Simulation summary

Formula & Space group & Case & Theory & Calculated band gap [eV] \\
\hline
Al2Ga4AsSb5 & C2 & - & HSE & 1.14 \\
Mg2Ir3Zn3 & Amm2 & (010) surface, 11.8 Å film & HSE & 0.00 \\